According to r²SCAN-L, LuCuO3 (Pbcm) has a calculated band gap of 0.8 eV.